DFT results

Compound, Space group, Theory, Remark, Undoped Seebeck coefficient (900 K) [μV/K]
SnCsSe3, No. 2, r2SCAN + spin-orbit coupling, "The undoped crystal's own electrons and holes change the coefficient by 10 μV/K or more up to 10¹⁸ per cm³ at 900 K, and the second set's often at heavier doping and lower temperature too. Those values hang on the gap, and on giving electrons and holes the same relaxation time. r2SCAN usually makes a gap too narrow. HSE06 gives these bands a gap of 1.89 eV", -575